Calculated properties

compound, symmetry, case, theory, remark, hole mass (harmonic mean over directions) [m_e], experimental value
monoclinic InAl3O6, No. 8, -, LAK, -, 5.046, -
CrSi2, P6422, +2.4% uniaxial strain along [0001], optB88-vdW, -, 1.181, "unstrained CrSi2 (C40, P6222): hole mass = 3.2 m_e (density-of-states)"
monoclinic Tl2Y2S3O, No. 6, -1% isotropic strain within the (001) plane, r2SCAN+rVV10, -, 0.419, -
tetragonal BaCaTi2O6, No. 123, +2% uniaxial deformation along [001], PBEsol, doubtful, 1.177, -